{"compound": "InH2F5", "space_group": "P-1, triclinic", "method": "G0W0@r2SCAN (with r2SCAN's spin-orbit coupling added)", "calculated E_g^dir (G0W0+SOC) [eV]": 9.91, "calculated direct QP gap minus fundamental QP gap (G_0W_0, SOC included) [eV]": 0.07}
{"compound": "TaNaN2", "space_group": "P4_12_12, tetragonal", "method": "r2SCAN", "volumetric mass density [g/cc]": 6.08, "signed distance to the hull of all other phases (positive above) [meV/atom]": 11, "energy of cohesion [eV atom⁻¹]": 5.76}